First-principles data

Crystal	Case	Theory	Result
[AsCl(OH)<sub>2</sub>](aq)	three-coordinate pyramidal, singlet	B3LYP-D4/C-PCM with no outer waters	bond length from As to Cl 2.306 Å; bond length from As to hydroxide 1.795 Å
aqueous [AsOCl(OH)]⁻	trigonal pyramidal, singlet	B3LYP-D4/C-PCM with no outer waters	bond length from As to Cl 2.464 Å; bond length from As to oxo 1.677 Å; bond length from As to hydroxide 1.848 Å